Calculated properties

When a (010)-oriented surface of barium metastannate (BaSnO3) (C2/c, monoclinic) (d_slab = 10.4 Å) is calculated with mBEEF, the electron affinity (EA) is 2.51 eV. Experimentally, BaSnO3 (Pm-3m) has an electron affinity of 3.91 eV.

When the (100) AgBGeO4 surface (I-4, tetragonal) (d_slab = 9.7 Å) is calculated with HLE17, the electron affinity (EA) is 4.35 eV.

We ran optB88-vdW on a neutral tantalum vacancy defect (next to 1 Mo and 7 W) in Ta6W5Mo (Immm, orthorhombic) (24-atom simulation cell, with respect to the elemental phases) (remark: doubtful: it includes the strain energy of another functional's geometry) and found that its E_f is 4.68 eV.

When chlorine incorporated on the oxygen sublattice in KCdCO3F (P-6c2, hexagonal) (1-in-18 replacement) is calculated with DFT-HSE06 (remark: doubtful: it includes the strain energy of another functional's geometry), the ΔE_sub is 4.81 eV.

When Ba2MgH6 (P-3m1) is calculated with DFT-r2SCAN, the computed bandgap energy is 3.42 eV.

When Cd3Se2Te (I-4m2, tetragonal) is calculated with PET-OMat-S (machine-learned potential), the average volume per atom is 32.0 Å³/atom.

When Sn2BiSbSe6 (R3, rhombohedral) is calculated with EV93 (remark: doubtful: the gap is so narrow that the bands may be inverted), the conduction-band effective mass is 0.11 m_e.

When B5P2AsSb2 (R3m, rhombohedral) is calculated with DFT-r2SCAN, the orientationally averaged effective hole mass (harmonic average) is 0.243 m_e.

When a neutral barium vacancy defect in Ba2IrCuO6 (I4/m, tetragonal) (30-atom simulation cell, with respect to the elemental phases) is calculated with DFT-r2SCAN (remark: not the ground state; doubtful), the E_f is 8.65 eV.

When the (11-20) Cd4ZnSe5 surface (R3m, rhombohedral) (d_slab = 6.3 Å) is calculated with optPBE-vdW (remark: doubtful: it includes the strain energy of another functional's geometry), the surface energy γ is 0.41 J/m².

We ran DFT-r2SCAN on the (110) MnRuCoSn surface (F-43m, cubic) (d_slab = 4.3 Å) and found that its computed bandgap energy is 0.00 eV.

We ran DFT-HSE06 on MgHg3STe3 (Pm, monoclinic) and found that its average volume per atom is 32.3 Å³/atom.